DFT results

silver thioarsenate (Ag3AsS4) (Pmn2_1, orthorhombic), gallium atom occupying an arsenic lattice site (Ga(As)), 1 in 4 by hybrid DFT (HSE06) -> theoretical energy gap between occupied and unoccupied states 0.000 eV
La3Rh4Ga2 (C2/m, monoclinic) by r²SCAN+SOC -> DOS near EF (about ±0.4 eV) 0.588 states/eV per atom
Mg3HfAu4 (P4/mmm, tetragonal), lithium atom occupying a magnesium lattice site (Li(Mg)) (site 1 of 2), 1 in 12 by r²SCAN+rVV10 -> DOS near EF (about ±0.4 eV) 0.435 states/eV per atom
In4GaAlSb6 (P3m1) by PET-MAD-S 1.6 (machine-learned potential) -> ΔEf -0.23 eV per atom
WPtCu (P4/nmm, tetragonal) by DFT (PBEsol) (remark: without LO-TO splitting) -> highest optical phonon frequency at Γ 236 cm^-1
neptunium diantimonide (NpSb2) (Cmce, orthorhombic), (1 1 0) surface plane, 8.6 Å film by DFT (r2SCAN) -> work function Φ 3.73 eV
V2SnO6 (Cm, monoclinic) by DFT (r2SCAN) -> theoretical E_gap 0.28 eV
Ti4InSiC2 (P-6m2, hexagonal), germanium atom occupying a carbon lattice site (Ge(C)), 1 in 8 by r²SCAN+SOC (remark: doubtful: it includes the strain energy of another functional's geometry) -> substitution energy 3.86 eV